First-principles data

We ran r2SCAN on W_{Si} in orthorhombic Cu2ZnSiS4 (1 out of 4) and found that its energy of substitution is 2.02 eV.
We ran HSE06+D3(BJ) on Sb substituting for Mo in W2TiMoS8 (P3m1) (1 in 4) (remark: doubtful: it includes the strain energy of another functional's geometry) and found that its energy of substitution is 5.82 eV.
When S substituting for Br (site 2 of 2) in Cs4HClBr2 (P2/m) (1 in 8) is calculated with PBEsol, the energy of substitution is 2.98 eV.
We ran HSE06 on Sb_{V} in α-V2O5 (Pmmn) (1 out of 8) and found that its energy of substitution is 5.11 eV.
We ran r2SCAN+D3(BJ)-ATM on Rb_{Sr} in orthorhombic SrCuO2 (1 out of 8) and found that its energy of substitution is 3.45 eV.
We ran PET-OMat-S (machine-learned potential) on Ag_{Fe} in L21 Co2FeAl (1 out of 8) and found that its energy of substitution is 1.88 eV.
When Bi_{Te} (next to 1 Al) in monoclinic LaAlTe2 (Pm) (1 out of 12) is calculated with PET-OMAD-S+D3(BJ) (machine-learned potential), the energy of substitution is 1.40 eV.
We ran HSE06 on Bi substituting for Si in Pd2Si (Fm-3m) (1 in 8) (remark: doubtful: it includes the strain energy of another functional's geometry) and found that its energy of substitution is 2.21 eV.
We ran optB86b-vdW on Ga substituting for In (site 1 of 2) in In2Al4N5As (P3m1) (1 in 6) (remark: doubtful: it includes the strain energy of another functional's geometry) and found that its energy of substitution is -1.40 eV.
We ran r2SCAN on Sn substituting for V in TiV2Pt9 (P4/mmm) (1 in 8) and found that its energy of substitution is 0.56 eV.
When As_{Se} (next to 3 Cd and 1 Zn) in trigonal Cd2ZnSe3 (P31m) (1 out of 18) is calculated with PBEsol, the energy of substitution is 2.00 eV.
When Sb_{S} (next to 4 Zn) in rhombohedral Mg3Zn4S2Se5 (R3m) (1 out of 6) is calculated with PET-OMat-S (machine-learned potential), the energy of substitution is 2.29 eV.
When Y_{Nb} (site 2 of 2) in hexagonal NbSe2 (P6_3/mmc) (1 out of 12) is calculated with vdW-DF-cx (remark: doubtful: it includes the strain energy of another functional's geometry), the energy of substitution is -0.66 eV.
We ran r2SCAN+rVV10 on Mo_{W} in triclinic WTi2VC4 (P-1) (1 out of 4) (remark: doubtful: it includes the strain energy of another functional's geometry) and found that its energy of substitution is 0.01 eV.
We ran PBEsol on In_{Ge} (4-fold site) in monoclinic Ge2TeS2 (Cc) (1 out of 12) and found that its energy of substitution is 0.13 eV.
When Ag substituting for Al (next to 3 C) in Al8C3N4 (R-3m) (1 in 24) is calculated with r2SCAN, the energy of substitution is 5.76 eV.
We ran HSE06 on Cd substituting for In in SrAu2In (R-3m) (1 in 8) and found that its energy of substitution is 0.18 eV.
We ran MS-PBEl on S_{As} in hexagonal SrAuAs (P6_3/mmc) (1 out of 8) and found that its energy of substitution is 0.52 eV.
We ran N12 on P_{O} (next to 1 Ru) in K2NiF4-type Sr2RuO4 (1 out of 20) (remark: doubtful: it includes the strain energy of another functional's geometry) and found that its energy of substitution is 5.23 eV.
When Bi_{Sc} (next to 3 Sb, 2 Sc and 3 Te) in hexagonal Sc10Sb3Te3 (P-62m) (1 out of 20) is calculated with r2SCAN+SOC (remark: doubtful: it includes the strain energy of another functional's geometry), the energy of substitution is 2.10 eV.
We ran HSE06 on La_{Ba} in orthorhombic Ba2TiRuO6 (Cmmm) (1 out of 6) (remark: doubtful: it includes the strain energy of another functional's geometry) and found that its energy of substitution is -2.60 eV.
We ran vdW-DF3-opt1 on Au_{Ag} in rhombohedral PtAgBi6 (R-3) (1 out of 4) (remark: doubtful: it includes the strain energy of another functional's geometry) and found that its energy of substitution is -0.49 eV.
We ran PBEsol on Ru_{Ge} in monoclinic Sr2GeO4 (P2_1/c) (1 out of 4) and found that its energy of substitution is 4.23 eV.
When Cu_{Ge} (site 2 of 3) in monoclinic SnGe3Te4 (Pm) (1 out of 12) is calculated with PET-OMat-S (machine-learned potential) (remark: doubtful: it includes the strain energy of another functional's geometry), the energy of substitution is 0.28 eV.
When Co_{Cu} in tetragonal LuCuAs2 (P4/nmm) (1 out of 8) is calculated with PBEsol, the energy of substitution is 0.48 eV.
We ran HSE06 on Sb_{Sn} in stannite-type Cu2ZnSnSe4 (1 out of 4) (remark: doubtful: it includes the strain energy of another functional's geometry) and found that its energy of substitution is 1.40 eV.
When I_{Se} (site 2 of 3) in monoclinic Cd2Zn4S3Se3 (Pm) (1 out of 6) is calculated with LDA (remark: doubtful: it includes the strain energy of another functional's geometry), the energy of substitution is 1.29 eV.
When Sr_{Eu} (10-fold site) in rhombohedral Eu3Pt2 (R-3) (1 out of 18) is calculated with PBEsol, the energy of substitution is 0.51 eV.
We ran rev-vdW-DF2 on I_{S} (next to 3 W) in monoclinic WMoS2Te2 (P2_1/m) (1 out of 8) (remark: doubtful: it includes the strain energy of another functional's geometry) and found that its energy of substitution is 0.85 eV.
We ran PBEsol on Rh_{Zn} in wurtzite ZnO (1 out of 18) and found that its energy of substitution is 4.42 eV.
We ran r2SCAN-L on Se_{Te} (site 1 of 2) in cubic Pd13Te3 (Fd-3m) (1 out of 6) (remark: doubtful: it includes the strain energy of another functional's geometry) and found that its energy of substitution is 0.36 eV.
We ran PET-OMat-S (machine-learned potential) on Mn substituting for Cu in TiCu2Al (P63/mmc) (1 in 16) and found that its energy of substitution is 0.22 eV.